When a Sn atom (in C8H25N4Sn; bonded to 4 N, and to 2 O of the surface) of reacted Sn(NMe2)4 (turned into C8H25N4Sn (with H from the slab, on Hf and O)) on hydroxylated monoclinic HfO2(001) surface (7.6 bridging OH/nm²) (adsorbed at a surface density of 0.95 × 10¹⁴ per cm²) is calculated with PBEsol ΔSCF on r2SCAN+rVV10 geometries (remark: its lab check passed, but had no case like this; its calibration, in a metal, may not carry over; other products may be lower), the EB(Sn 3d5/2) (adsorbate-free surface E_vac = 0, calibrated to one experimental line) is 491.36 eV. When a Sn atom (in C3H10NOSn; bonded to O, C and N, and to 2 O of the surface) of the adsorbed product of the step O-SnMe(NMe2)2* + H2O → O-SnMe(NMe2)(OH)* + HNMe2 (earlier: SnMe(NMe2)3 binds at O-H and loses NMe2 as HNMe2) on hydroxyl-covered wurtzite-type ZnO(0001) bearing 5.6 bridge-bonded OH groups per square nanometer (adsorbed at a surface density of 0.92 × 10¹⁴ per cm²) is calculated with PBEsol ΔSCF on r2SCAN+rVV10 geometries (remark: its lab check passed, but had no case like this; the slab has an unscreened polarization field; the slab's own field lowers the top's lines by roughly 0.2 eV against the substrate's; its calibration, in a metal, may not carry over; the product may have lower forms), the EB(Sn 3d5/2) (adsorbate-free surface E_vac = 0, calibrated to one experimental line) is 489.32 eV.